- Sr4PbSe5 (I4/m): r2SCAN+rVV10 d$_{NN}$(Sr–Se) 3.10 angstrom, d$_{NN}$(Pb–Se) 3.11 angstrom
- MgAl$_2$Se$_2$S$_2$ (R$\bar{3}$m): r2SCAN+rVV10 calculated volume deformation potential of the minimum direct band gap -3.17 eV, bulk modulus −V(∂P/∂V) 34.4 GPa